Calculated properties

We ran r²SCAN on Be on Hf's site in monoclinic HfO2 (P21/c) (net spin 0 μB at charge 0 and 1 μB at charge -1, in a metastable form at charge 0) (remark: it has rearranged away from the named sites; the same atoms are lower as another defect; one charge is never the lowest (negative U); this method missed its lab check) and found that its E(0/-) - E<sub>VBM</sub> is 0.10 eV and its E<sub>CBM</sub> - E(0/-) is 4.48 eV.

When the surface reaction CH<sub>3</sub>CH(ads) + O(ads) → CH<sub>2</sub>CH(ads) + OH(ads) on Ni(111) is calculated with RPBE//rev-vdW-DF2, the activation energy relative to the separately adsorbed reactants is 1.43 eV.

We ran PBEsol on r²SCAN geometries on In on Al's site at the prismatic stacking fault on (11-20) in hexagonal AlN (No. 186) (R = 1/2[1-101], q = 0) (remark: not checked against measurements) and found that its segregation energy at the site closest to the fault plane (negative = bound) is -0.231 eV.

We ran PBEsol + Landauer transport on the fcc Cu(111) / 3 H atoms per nm² / fcc Cu(111) junction (listed from the bottom up, close-packed rows parallel, the two leads aligned) (remark: the same calculation in r2SCAN missed its lab check on sharp joins of pure metals; an idealized interface) and found that its RA is 0.0709 fΩ m², its R̄ is 7.33 % and its areal Landauer conductance is 1.033 ×10¹⁵ S/m².

When an O atom (bonded to 2 In, 1 Ga and 1 Zn; 2.64 Å from the defect) at interstitial H (charge +1; as a hydroxyl; nearest metals Zn at 2.6 Å, Ga at 2.7 Å, In at 2.7 Å, Zn at 2.7 Å and Zn at 2.8 Å) in amorphous InGaZnO4 (cooled at 270 K/ps) is calculated with HSE06 on r²SCAN geometries (remark: such values missed their lab check; a learned potential made the glass; the sign means little, as η is near 1), the nuclear quadrupole coupling constant C_Q of ¹⁷O is -0.77 MHz.

When an O vacancy in amorphous In-Ga-Zn oxide (In:Ga:Zn = 1:2:1) (mean over samples, Fermi level at the conduction band minimum, against ½O2) is calculated with HISS (remark: a learned potential made the glass; not checked against measurements), the formation energy E^f[X^q] of the lowest-energy site, q = +2 is 3.32 eV and the formation energy E^f[X^q] of the lowest-energy site, q = 0 is 2.86 eV.

We ran r²SCAN+rVV10//rev-vdW-DF2 on solid In(CH2tBu)(acac)(Me) (CH2tBu has SMILES CC(C)(C)[CH2-]) (molecular crystal, space group P21/c, 4 formula units per primitive cell) (remark: the same calculation in rev-vdW-DF2 missed its lab check on differences between like compounds) and found that its static sublimation energy without vibrational contributions is 118.5 kJ/mol and its latent heat of sublimation at 298 K is 113.0 kJ/mol.

We ran HSE06+D3(BJ) on a regular Al-Sn bond near the interface of amorphous Al2O3 on SnO(001) (0.7 Å into the SnO from interface 1, total charge 0, reaction: Al-Sn + H2 → Al-H + H-Sn) (remark: one path at one site in one model; not checked against measurements) and found that its reverse reaction barrier is 0.32 eV.